Computed values

crystal, case, functional, remark, "Zn 2p3/2 core-level binding energy (CLBE, from the surface's pre-adsorption vacuum level, aligned to one measured peak) [eV]"
wurtzite ZnO(10-10) bearing 11.9 F per nm² after fluorination, "surface Zn atom (bonded to 2 F and O, and to Cl of the adsorbate; 1.2 Å below the adsorbate-free surface's top heavy atom) beside reacted ZrCl4 (split into Cl3F2Zr (with F2 from the slab, on O and Zn) and Cl (on Zn)), adsorbed at a surface density of 0.75 × 10¹⁴ per cm²", r2SCAN ΔSCF on r2SCAN+rVV10 geometries, "its lab check passed, but had no case like this; the surface is metastable, as it has a lower form; its calibration, in a metal, may not carry over; other products may be lower", 1028.70